Compound & Symmetry & Functional & Remark & Result \\
\hline
Ga$_{5}$Co$_{6}$Ta & Cmmm & r2SCAN meta-GGA & - & main component V$_{zz}$ of the EFG tensor at Ta 3.10 ×10²¹ V/m²; Ta-site field-gradient asymmetry parameter 0.37; Ta quadrupolar coupling magnitude 238 MHz; highest-frequency Ta NQR line 50.2 MHz \\
SnMgYb & P-62m & r2SCAN meta-GGA & - & average net Bader charge per Yb atom 1.28 e; average net Bader charge per Mg atom 1.40 e; average net Bader charge per Sn atom -2.68 e \\
TlNBr & P21/c & r2SCAN+rVV10 shifted to the HSE06 gap & - & refractive index at 589 nm normal to the bc plane 1.92; refractive index n along [010] at λ = 589 nm 2.05; index of refraction for c-polarized light (589 nm) 2.10 \\
RuFeLa$_{2}$Si$_{4}$ & Amm2 & r2SCAN meta-GGA & - & first-neighbor distance r(Fe–Si) 2.34 angstrom; first-neighbor distance r(Ru–Si) 2.34 angstrom; distance between nearest silicon atoms 2.42 angstrom; first-neighbor distance r(La–Si) 3.16 angstrom \\
SnRh$_{5}$Y$_{2}$B$_{2}$ & P4/mbm & r2SCAN meta-GGA & - & unscreened free-electron (Drude) plasma energy 3.29 eV; lowest of the three principal unscreened plasma energies 1.42 eV; lowest plasmon frequency 12.86 eV; solar absorptance α$_{s}$ (opaque) 48 %; daylight transmittance of a 10 nm film 25 %; hyperbolic bandwidth 0.00 eV \\
Zn$_{3}$AgPd$_{4}$La$_{2}$ & P-4m2 & r2SCAN meta-GGA & - & cell volume per atom 19.6 Å3/atom \\
PaMnCd$_{2}$O$_{6}$ & P-1 & r2SCAN+U & - & electron effective mass for density of states calculations 5.8 m₀; conduction band effective density of states N$_{c}$ at 300 K 3.5e+20 cm⁻³; CB1–CB2 separation within the CBM spin channel 0.37 eV; m$_{h}$* 1.7 m₀; m$_{dh}$* 2.8 m₀; effective density of states in the valence band at 300 K 1.2e+20 cm⁻³ \\
VLaN$_{3}$ & P1 & r2SCAN meta-GGA & - & distance between nearest nitrogen atoms 1.34 angstrom; first-neighbor distance r(V–N) 1.69 angstrom; first-neighbor distance r(La–N) 2.41 angstrom \\
ScSr$_{2}$O$_{3}$F & P4/nmm & r2SCAN meta-GGA & - & computed direct gap E$_{g}$^dir 4.53 eV \\
Ru$_{4}$Ta$_{3}$Mg & Pmmm & r2SCAN meta-GGA & - & single-crystal elastic constant C11 376 GPa; single-crystal elastic constant C12 173 GPa; single-crystal elastic constant C13 177 GPa; single-crystal elastic constant C22 360 GPa; single-crystal elastic constant C23 159 GPa; single-crystal elastic constant C33 383 GPa \\
Sn$_{2}$NiMgLa & P4/nmm & r2SCAN meta-GGA & metallic, and in good metals electrons carry most of the heat & B/G 1.79; P-wave velocity V$_{P}$ 4.40 km s⁻¹; transverse speed of sound 2.49 km s⁻¹; Debye-averaged speed of sound 2.77 km s⁻¹; T$_{D}$ 289 K; minimum phonon thermal conductivity 0.64 W/(m·K) \\
SnAgSeS & P4mm & r2SCAN+rVV10 & - & resistivity–mean free path product along the worst axis 456 ×10⁻¹⁶ Ω m² \\